Computed values

Calculations on half-Heusler TaPtGa (at a temperature of 600 K) with r²SCAN yield a cubic anharmonicity of the forces at classical thermal amplitudes as a percentage of the harmonic term of 18, a percentage of the inverse lifetime of heat-carrying phonons due to four-phonon collisions of 8 and a Wigner coherence term as a percentage of total κL of 1.

Calculations on langasite Ba3Fe3NbSi2O14 (at a temperature of 300 K) with r²SCAN+U yield a cubic anharmonicity of the forces at classical thermal amplitudes as a percentage of the harmonic term of 16, a percentage of the inverse lifetime of heat-carrying phonons due to four-phonon collisions of 8 and a Wigner coherence term as a percentage of total κL of 23.

With r²SCAN+rVV10, we obtain for MgGeO3 [P21/m] (at a temperature of 300 K) a cubic anharmonicity of the forces at classical thermal amplitudes as a percentage of the harmonic term of 15, a percentage of the inverse lifetime of heat-carrying phonons due to four-phonon collisions of 6 and a Wigner coherence term as a percentage of total κL of 2.

With r²SCAN, we obtain for TbS2 [P21/c] (at a temperature of 600 K) a cubic anharmonicity of the forces at classical thermal amplitudes as a percentage of the harmonic term of 22, a percentage of the inverse lifetime of heat-carrying phonons due to four-phonon collisions of 10 and a Wigner coherence term as a percentage of total κL of 15.

Calculations on MnCrO4 [Cmcm] (at 300 K) with r²SCAN+U yield a cubic anharmonicity of the forces at classical thermal amplitudes as a percentage of the harmonic term of 14, a percentage of the inverse lifetime of heat-carrying phonons due to four-phonon collisions of 7 and a Wigner coherence term as a percentage of total κL of 4.

Calculations on SrCa3Se4 [P4/mmm] (at a temperature of 300 K) with r²SCAN+rVV10 yield a cubic anharmonicity of the forces at classical thermal amplitudes as a percentage of the harmonic term of 18, a percentage of the inverse lifetime of heat-carrying phonons due to four-phonon collisions of 11 and a Wigner coherence term as a percentage of total κL of 2.

With r²SCAN, we obtain for SrTb2O4 [Pnma] (at a temperature of 600 K) a cubic anharmonicity of the forces at classical thermal amplitudes as a percentage of the harmonic term of 21, a percentage of the inverse lifetime of heat-carrying phonons due to four-phonon collisions of 17 and a Wigner coherence term as a percentage of total κL of 27.

Calculations on Y2ZnTiO6 [R3] (at a temperature of 600 K) with r²SCAN yield a cubic anharmonicity of the forces at classical thermal amplitudes as a percentage of the harmonic term of 22, a percentage of the inverse lifetime of heat-carrying phonons due to four-phonon collisions of 14 and a Wigner coherence term as a percentage of total κL of 27.